We ran HSE06-D3(BJ)//r2SCAN+rVV10 on the reaction O-ZnMe* + H → O-Zn* + CH4 (ligand's removal by a hydrogen atom; following O-H* + ZnMe2 → O-ZnMe* + CH4; the grafted Zn is bonded to one O of the surface) on α-cristobalite SiO$_{2}$(101) with 4.9 single Si-OH groups per nm² (1.63 nm² cell) (remark: not checked against measurements) and found that its adsorption energy before reaction (negative if bound) is 0.00 eV, its reaction energy (from the separated reactants to the separated products) is -1.43 eV, its reaction energy (from the separated reactants to the adsorbed products, before desorption) is -1.58 eV and its desorption energy of the gaseous product is 0.15 eV.
We ran HISS on a Si vacancy with added 3 H near the interface of Si4O5N2 on Si(001) (3.4 Å into the Si from interface 1) (remark: one site in one model; a nearby site is lower; a lower state of another sort isn't counted; a broken-symmetry spin state; not checked against measurements) and found that its binding energy (positive if bound) relative to 3 free H atoms (charge 0 before and after) is 9.92 eV and its binding energy (positive if bound) relative to 3 free H atoms (Fermi level at mid-gap of Si) is 9.92 eV.
When MgAl2O4 (Fd-3m) (spinel structure, in shear on (111) along [-1-12], other stresses relaxed) is calculated with DFT-r2SCAN (remark: past the first instability in r2SCAN), the strain energy (at 24.5% shear strain) is 151.6 meV/atom, the strain energy (at 28% shear strain) is 193.0 meV/atom, the strain energy (at 31.5% shear strain) is 235.0 meV/atom and the strain energy (at 35% shear strain) is 275.8 meV/atom.
We ran LAK ΔSCF on r2SCAN geometries on an In atom (with a share of the trapped electrons; neighbours O at 2.12, 2.16, 2.19, 2.34 and 2.38 Å; nearest metal In at 2.77 Å; 2.69 Å from the defect) at interstitial H (charge -1; as a hydroxyl; nearest metals Ga at 2.5 Å, In at 2.5 Å, In at 2.7 Å, In at 2.7 Å and In at 2.8 Å) in amorphous In-Ga-O with In:Ga = 1:1 (remark: not checked against measurements; a learned potential made the glass; it may ionize in a larger cell; metals trap two of the electrons, and in HSE06 such forms are almost never as stable as charge +1; includes a lasting rearrangement of the glass; without the cell's charged background, about 0.2 eV higher per unit of positive charge) and found that its core-level In 3d binding-energy shift (relative to its element's mean in the defect-free film) is -0.29 eV.